DFT results

Crystal, Case, Functional, Remark, Adsorption energy relative to that on the clean surface (positive = destabilized) [eV]
RuO4 adsorbed on Ru(10-15) with an O precoverage of 8.9 nm⁻², 1.35 nm² cell, rev-vdW-DF2, "this method missed its lab check on clean surfaces; the layer rearranges into a higher form than its reference, and a lower one may exist; it may split as it lands; the search may have missed a lower arrangement of the layer", 2.82